Simulation summary

formula, theory, aluminum-iodine distance in the activated complex (bond being broken) [Å], TS imaginary mode frequency with a frozen slab (absolute value) [cm^-1], net Bader charge of the adsorbate at the transition state [e], ZPE correction to the forward barrier [eV]
AlFI(ads) → AlF(ads) + I(ads) on Al-terminated Ni2Al3(10-11), rev-vdW-DF2, 3.02, 7, -0.98, -0.01